With r2SCAN + T-matrix and Boltzmann transport, we obtain for tungsten incorporated on the carbon sublattice in 3C-SiC (q = +4, W relaxed off-site to a vacancy–interstitial-like geometry, no electron–phonon scattering, defect density 1e20 cm⁻³) (remark: this method missed its lab check on dopants that give free carriers; the defect's scattering is probably a little low; may not be converged in the phonon mesh) a lattice thermal conductivity at 200 K of 125 W/(m K), a lattice thermal conductivity at 400 K of 91.1 W/(m K) and a lattice thermal conductivity at 600 K of 73.9 W/(m K).